DFT results

H/Si(111) at a coverage of one H on every top-layer Si atom, etch step (*Si)Ge(OH)3 + HCl(g) → *SiH + GeCl(OH)3(g) (HCl breaking the last Ge-Si back bond), 1.15 nm² cell | r2SCAN+rVV10 (remark: its k-points omit Γ, so the gap may be too wide) | slab valence band maximum (VBM) including surface states, relative to vacuum, before reaction: -5.17 eV | slab LUMO energy vs. vacuum before the reaction step: -3.74 eV | highest occupied orbital energy ε_HOMO of the slab relative to E_vac (post-step, any volatile product removed): -5.05 eV
α-cristobalite SiO2(101) with 4.9 single silanols per nm², etch step (*O)3SiF + PF3(g) → (*O)2SiF2 + *OPF2 (PF3 breaking the Si-O back bond), 1.63 nm² cell | r2SCAN+rVV10 | slab valence band maximum (VBM) including surface states, relative to vacuum, before reaction: -8.21 eV | slab LUMO energy vs. vacuum before the reaction step: -1.53 eV | change Δp in the outward component of the cell's electric dipole moment from the starting surface to the activated complex: -0.02 e Å